Calculated properties

Within RPBE//rev-vdW-DF2, the reaction Ni(EtCp)2* → Ni(EtCp)* + (EtCp)* on Al/Ni-terminated NiAl(110) precovered with 7.3 CH3 per nm² (supercell area of 1.64 nm²) (remark: the barrier may be too high, as the path starts above the reactants' lowest state; a lower path, on which other bonds change too, may exist) is found to have a transition-state level on the energy profile, with the gas-phase reactant as zero of 4.13 eV. Within rev-vdW-DF2, the reaction Cu(Me-amd)* → Cu* + Me-amd* on Al-terminated θ-CuAl2(001) precovered with 2.7 CH3CH(CH2)CH3 per nm² (1.46 nm² cell, Me-amd: N,N'-dimethylacetamidinate) (remark: this method missed its lab check on clean surfaces' barriers; the saddle has no imaginary mode on a rigid slab; the surface itself rearranges; the search may have missed a lower arrangement of the layer) is found to have a transition-state level on the energy profile, with the gas-phase reactant as zero of -4.34 eV. Within r2SCAN+rVV10//rev-vdW-DF2, (CH3)3CNH2* dissociation to CH3C(CH2)(CH3)NH2* + H* on CO/Rh(111) with 7.9 CO species/nm² (supercell area of 1.01 nm²) (remark: the same calculation in rev-vdW-DF2 missed its lab check on clean surfaces' barriers; any barrier to entering the layer is left out; the slab's lower magnetic state isn't used) is found to have a transition-state level on the energy profile, with the gas-phase reactant as zero of -1.49 eV. the loss of one H atom from adsorbed CH3CH2I to the Ru(0001) surface, leaving CH2CH2I* and H*, at a chlorine precoverage of 5.9 atoms per nm² (supercell area of 1.02 nm²) was studied in r2SCAN+rVV10//rev-vdW-DF2 (remark: the same calculation in rev-vdW-DF2 missed its lab check on clean surfaces' barriers; the barrier may be too high, as the path starts above the reactants' lowest state; any barrier to entering the layer is left out), where its transition-state level on the energy profile, with the gas-phase reactant as zero equals -0.21 eV. the reaction Si(CH3)3(OC(CH3)(CHC(CH3)(O)))* → Si(CH3)2(OC(CH3)(CHC(CH3)(O)))* + CH3* on Pt(111) was studied in RPBE//rev-vdW-DF2, where its transition-state level on the energy profile, with the gas-phase reactant as zero equals 1.99 eV. the reaction O3* → O2* + O* on Ir(111) precovered with 9.7 O per nm² (1.03 nm² cell) was studied in r2SCAN+rVV10//rev-vdW-DF2 (remark: the same calculation in rev-vdW-DF2 missed its lab check on clean surfaces' barriers; the layer rearranges into a higher form than its reference, and a lower one may exist; the search may have missed a lower arrangement of the layer; the barrier may be too low, as DFT didn't follow the whole path; any barrier to entering the layer is left out), where its transition-state level on the energy profile, with the gas-phase reactant as zero equals -1.91 eV. Within r2SCAN+rVV10//rev-vdW-DF2, SiH3N(CH3)2* → SiH2N(CH3)2* + H* on NbSi2(10-12), Si-terminated, 3.9 CH3O nm⁻² precoverage (supercell area of 1.53 nm²) (remark: the same calculation in rev-vdW-DF2 missed its lab check on clean surfaces' barriers; the layer rearranges into a higher form than its reference, and a lower one may exist) is found to have a transition-state level on the energy profile, with the gas-phase reactant as zero of -1.14 eV and an ETS(covered) − ETS(clean), both relative to the gas phase of 0.64 eV. Si(CH3)3(N(C(CH3)(NCH3))(CH3))(ads) → Si(CH3)2(N(C(CH3)(NCH3))(CH3))(ads) + CH3(ads) on Ni(111) was studied in RPBE//rev-vdW-DF2, where its transition-state level on the energy profile, with the gas-phase reactant as zero equals 2.15 eV. Within rev-vdW-DF2, the reaction Ti(CH3)Cl3* → Ti(CH3)Cl2* + Cl* on Al-terminated γ-TiAl(110) precovered with 8.8 Cl per nm² (supercell area of 1.37 nm²) (remark: this method missed its lab check on clean surfaces' barriers; the surface itself rearranges; counts from the reactant's rearranged layer; the top may be too high, as its layer is in a higher form than the reactant's; the search may have missed a lower arrangement of the layer; may include a further rebuilding of the surface; the layer is metastable; only an estimate, as no saddle converged) is found to have a transition-state level on the energy profile, with the gas-phase reactant as zero of 2.22 eV. Within RPBE//rev-vdW-DF2, (CH3)3CNH2* dissociation to (CH3)3CNH* + H* on N(CH3)2/Mo(110) with 3.6 N(CH3)2 species/nm² (supercell area of 1.12 nm²) (remark: the layer rearranges into a higher form than its reference, and a lower one may exist) is found to have a transition-state level on the energy profile, with the gas-phase reactant as zero of 2.62 eV and an ETS(covered) − ETS(clean), both relative to the gas phase of 2.07 eV. the surface reaction SiH4_ad → SiH3_ad + H_ad on Si-terminated WSi2(112) (tetragonal phase) in the presence of 8.0 coadsorbed Cl per nm² (supercell area of 1.24 nm²) was studied in r2SCAN+rVV10//rev-vdW-DF2 (remark: the same calculation in rev-vdW-DF2 missed its lab check on clean surfaces' barriers; the layer has a lower arrangement that the search missed; the surface itself rearranges; counts from the reactant's rearranged layer; may include a further rebuilding of the surface), where its transition-state level on the energy profile, with the gas-phase reactant as zero equals 1.41 eV and its ETS(covered) − ETS(clean), both relative to the gas phase equals 1.27 eV. the reaction AlH3(N(CH3)3)* → AlH3* + N(CH3)3* on Al/Sc-terminated Al3Sc(111) precovered with 2.5 Me-amd per nm² (2.03 nm² cell, Me-amd: N,N'-dimethylacetamidinate) was studied in optB88-vdW//rev-vdW-DF2 (remark: the same calculation in rev-vdW-DF2 missed its lab check on clean surfaces' barriers; the layer rearranges into a higher form than its reference, and a lower one may exist; only an estimate, as no saddle converged), where its transition-state level on the energy profile, with the gas-phase reactant as zero equals -0.69 eV. Within RPBE//rev-vdW-DF2, the reaction NiCp2* → Ni(cyclo[CCHCHCHCH])(Cp)* + H* on Ni/Si-terminated NiSi(111) precovered with 2.6 N(CH3)2 per nm² (supercell area of 1.54 nm²) (remark: any barrier to entering the layer is left out) is found to have a transition-state level on the energy profile, with the gas-phase reactant as zero of 1.57 eV. Within r2SCAN+rVV10//rev-vdW-DF2, Al(CH3)3* dissociation to Al(CH3)2* + CH3* on Rh-precovered RhAl(110) (Al/Rh termination, 15.8 Rh adatoms nm⁻²) (supercell area of 1.01 nm²) (remark: the same calculation in rev-vdW-DF2 missed its lab check on clean surfaces' barriers; only an estimate, as no saddle converged; further bonds break past the saddle) is found to have a transition-state level on the energy profile, with the gas-phase reactant as zero of -2.68 eV. Cl loss from adsorbed Al(CH3)2Cl to give Al(CH3)2* and Cl* on the Al/Co termination of CoAl(110) after preadsorption of 6.6 CO/nm² (supercell area of 0.91 nm²) was studied in RPBE//rev-vdW-DF2 (remark: any barrier to entering the layer is left out), where its transition-state level on the energy profile, with the gas-phase reactant as zero equals 1.00 eV. the cleavage of adsorbed SiH3Cl to adsorbed SiH3 plus adsorbed Cl on Ru/Si-terminated CsCl-type RuSi(110) precovered to 16.5 Ru per nm² (supercell area of 0.97 nm²) was studied in r2SCAN+rVV10//rev-vdW-DF2 (remark: the same calculation in rev-vdW-DF2 missed its lab check on clean surfaces' barriers; the surface itself rearranges; may include the slab's own magnetism; the program warned about an electronic state; only an estimate, as no saddle converged; a reactant or product has no intact minimum), where its transition-state level on the energy profile, with the gas-phase reactant as zero equals -0.27 eV.